Calculated properties

With GGA-PBE, we obtain for cubic cesium tin tribromide (Pm3̄m) a lowest zone-center optical phonon frequency (negative if imaginary) of -32.32 cm^-1. Calculations on tetragonal Co2 Fe3 (I4/mmm) with EAM (force field) yield a lowest zone-center optical phonon frequency (negative if imaginary) of 169.5 cm^-1. Calculations on trigonal Cd1 Se2 Zn1 (P3m1) with DFT-LDA yield a lowest zone-center optical phonon frequency (negative if imaginary) of 41.38 cm^-1. Calculations on tetragonal nickel disilicide (P4/mmm) with PET-OMat-S (machine-learned potential) yield a lowest zone-center optical phonon frequency (negative if imaginary) of 169.8 cm^-1. Calculations on rhombohedral O6 Si1 Ti1 Zn2 (R3) with MACE-MPA-0 (machine-learned potential) yield a lowest zone-center optical phonon frequency (negative if imaginary) of 107.2 cm^-1. Calculations on trigonal Cd2 Se1 Te1 (P3m1) (under biaxial strain of +2.25% in the (0001) plane) with GGA-PBE yield a lowest zone-center optical phonon frequency (negative if imaginary) of 31.56 cm^-1. Calculations on Ge3SiO8 (P2) (+4.5% uniaxial strain along [100], other dimensions held) with GGA-PBE yield a lowest zone-center optical phonon frequency (negative if imaginary) of 172.5 cm^-1, a mean high-frequency relative permittivity of 4.616 and a static refractive index n(0) averaged over directions of 2.148. With PET-OMAD-S (machine-learned potential), we obtain for tetragonal Ga1 In1 N2 (P4̄m2) (under biaxial strain of -0.5% in the (001) plane) a lowest zone-center optical phonon frequency (negative if imaginary) of 138.0 cm^-1. With PW91, we obtain for trigonal Hg1 S2 Zn1 (P3m1) (uniaxial strain ∥ [0001]: -1.6%) a lowest zone-center optical phonon frequency (negative if imaginary) of 34.79 cm^-1. Calculations on cubic Ti1 W1 (Pm3̄m) (under biaxial strain of -1% in the (001) plane) with PET-OMAD-S (machine-learned potential) yield a lowest zone-center optical phonon frequency (negative if imaginary) of 261.9 cm^-1. Calculations on tetragonal Ba1 O8 Sr1 W2 (I4̄) with GGA-PBEsol yield a lowest zone-center optical phonon frequency (negative if imaginary) of 60.68 cm^-1. Measurements on unstrained CaF2 (Fm-3m) find an electronic permittivity of 2.036 (extrapolated from visible refractive index, refractive index dispersion). With GGA-PBEsol, we obtain for cubic calcium fluoride (Fm3̄m) (under biaxial strain of -1.2% in the (001) plane) a lowest zone-center optical phonon frequency (negative if imaginary) of 261.6 cm^-1 and a mean high-frequency relative permittivity of 2.327. Calculations on trigonal Ge1 Si4 Sn1 (P3m1) (uniaxial strain ∥ [11̄00]: -1.5%) with MACE-MPA-0 (machine-learned potential) yield a lowest zone-center optical phonon frequency (negative if imaginary) of 67.31 cm^-1. Calculations on a sheet of Mo1 Se4 W1 (+2% in-plane biaxial strain) with GFN1-xTB (tight binding) yield a lowest zone-center optical phonon frequency (negative if imaginary) of 84.95 cm^-1. Calculations on trigonal S1 Te1 Zn2 (P3m1) with revPBE+U yield a lowest zone-center optical phonon frequency (negative if imaginary) of 51.86 cm^-1. With GGA-PBEsol, we obtain for trigonal Al1 As2 Ga1 (P3m1) (under biaxial strain of -2.4% in the (0001) plane) a lowest zone-center optical phonon frequency (negative if imaginary) of 57.95 cm^-1. Experimentally, ZrO2 (tetragonal, P42/nmc) has a refractive index of 2.05 (film, visible region, approximate). Experimentally, unstrained ZrO2 (tetragonal, P42/nmc) has an electronic permittivity of 4.9 (orientation average). Calculations on tetragonal zirconium dioxide (P4₂/nmc) (uniaxial strain ∥ [110]: -1%) with GGA-PBEsol yield a lowest zone-center optical phonon frequency (negative if imaginary) of 122.7 cm^-1, a mean high-frequency relative permittivity of 5.590 and a static refractive index n(0) averaged over directions of 2.364. Calculations on trigonal Al2 As1 Ga1 N2 (P3m1) with PET-OMat-S (machine-learned potential) yield a lowest zone-center optical phonon frequency (negative if imaginary) of 111.0 cm^-1. As measured, unstrained SiO2 (quartz, P3121) has a refractive index of 1.553 (at 589.3 nm, 293 K). As measured, unstrained SiO2 (α-quartz, P3121) has an electronic permittivity of 2.4. With GGA-PBEsol, we obtain for α-quartz silicon dioxide (uniaxial strain ∥ [11̄00]: +1.5%) a lowest zone-center optical phonon frequency (negative if imaginary) of 114.4 cm^-1, a mean high-frequency relative permittivity of 2.465 and a static refractive index n(0) averaged over directions of 1.570. With r2SCAN meta-GGA, we obtain for SiGe (P21/m) (+2% biaxial strain in the (001) plane, other dimensions held) a lowest zone-center optical phonon frequency (negative if imaginary) of 91.48 cm^-1. With PET-OMAD-S (machine-learned potential), we obtain for trigonal Al1 B1 N2 (P3m1) (under biaxial strain of -2% in the (0001) plane) a lowest zone-center optical phonon frequency (negative if imaginary) of 147.4 cm^-1. With MACE-MPA-0+D3(BJ) (machine-learned potential), we obtain for a sheet of WMoS4 (+1% biaxial strain in its plane) a lowest zone-center optical phonon frequency (negative if imaginary) of 128.1 cm^-1. Calculations on TiSiO4 (F-43m) with PBE+rVV10L yield a lowest zone-center optical phonon frequency (negative if imaginary) of -33.87 cm^-1. With DFT-LDA, we obtain for a sheet of Cd2ZnCl6 (+3.6% biaxial strain in its plane) a lowest zone-center optical phonon frequency (negative if imaginary) of 46.34 cm^-1. With GGA-PBE, we obtain for wurtzite mercuric telluride (fixed CdTe cell) a lowest zone-center optical phonon frequency (negative if imaginary) of 17.22 cm^-1. Calculations on tetragonal Al2 B1 N4 Sc1 (P4̄2m) with GGA-PBEsol yield a lowest zone-center optical phonon frequency (negative if imaginary) of 258.9 cm^-1, a mean high-frequency relative permittivity of 6.134, a static refractive index n(0) averaged over directions of 2.477 and an optical birefringence (extraordinary minus ordinary) of -0.071. With GGA-PBEsol, we obtain for tetragonal Al2 Ni1 Pt1 (P4/mmm) (+3.38% shear, axes [010] and [001]) a lowest zone-center optical phonon frequency (negative if imaginary) of 107.6 cm^-1. With GGA-PBEsol, we obtain for tetragonal Hf1 O4 V1 (P4̄m2) a lowest zone-center optical phonon frequency (negative if imaginary) of -152.4 cm^-1. Calculations on hexagonal potassium antimonide (pressurized to 4.5 GPa) with PET-OMAD-S (machine-learned potential) yield a lowest zone-center optical phonon frequency (negative if imaginary) of 22.50 cm^-1. With PET-OMat-S+D3(BJ) (machine-learned potential), we obtain for MnCdCu4Si2Se8 (Pm) a lowest zone-center optical phonon frequency (negative if imaginary) of 34.57 cm^-1. With GGA-PBE, we obtain for trigonal Al3 As2 Bi1 (P3m1) (fixed Al₃As₂Sb cell) a lowest zone-center optical phonon frequency (negative if imaginary) of 39.52 cm^-1. With MACE-MPA-0+D3(BJ) (machine-learned potential), we obtain for BaCaZr2O6 (I-42m) a lowest zone-center optical phonon frequency (negative if imaginary) of -111.6 cm^-1.